antipolar orthorhombic Pbca ZrO2 with a titanium cation fraction of 6.25% (lattice-matched to the polar phase's (111) plane under +2% biaxial strain, own minimum-energy orientation, cation disorder from a single Zr30Ti2O64 SQS) was studied in r2SCAN+rVV10 (remark: not checked against measurements), where its energy difference from the polar Pca2_1 film, E − E_film(Pca2_1) equals 11.6 meV per formula unit.
PF3(ad) on Rh(111) precovered with the same species at an areal density of 3.0 nm⁻² (slab cell with a surface area of 1.01 nm²) was studied in rev-vdW-DF2 (remark: this method missed its lab check on clean surfaces), where its adsorption energy ΔE_ads (exothermic negative) equals -1.91 eV and its weakening of adsorption relative to the clean surface (positive if weaker) equals -0.10 eV.
Within HSE06 on r2SCAN geometries, interstitial La in amorphous Ta2O5 (+3 charge state, average over supercells) (remark: not checked against measurements; a learned potential made the glass; a lower path may be missing) is found to have a migration energy barrier to a distance of 10 Å, referenced to the lowest site of 3.42 eV.
gaseous CoOI2 (name: diiodooxocobalt) was studied in binary-encounter-Bethe (BEB) theory on Hartree-Fock orbitals with an ωB97M-V threshold (remark: not checked against measurements; its ionization threshold is unsure; Hartree-Fock's electronic state may differ from DFT's; a ground state's spin is unsure), where its total electron-impact ionization cross section at 10 eV equals 0.0944 Å², its total electron-impact ionization cross section at 12 eV equals 0.970 Å², its total electron-impact ionization cross section at 15 eV equals 3.16 Å², its total electron-impact ionization cross section at 20 eV equals 6.39 Å², its total electron-impact ionization cross section at 30 eV equals 10.3 Å² and its total electron-impact ionization cross section at 50 eV equals 13.0 Å².